crystal & symmetry & case & method & remark & result \\
\hline
Ir & Fm-3m & interstitial S, most stable site, S next to 6 Ir & r2SCAN & - & partial charge on sulfur from Bader analysis -0.19 e; QTAIM atomic basin volume of S 9.4 Å^3 \\
bare Si(100), with buckled dimers (p(2×2)) & - & S atom (bonded to C, and to Si of the surface) of intact adsorbed COS, coverage 0.85 per nm² & r2SCAN on r2SCAN+rVV10 geometries & partly dissociated, with a bond stretched by over 18% & Bader effective charge of sulfur in the ground state -0.62 e; S Bader charge (core-hole state, incl. hole charge) -0.38 e; gain in QTAIM electron population of the adsorbate due to the core hole (exaggerates the charge transfer) 0.47 \\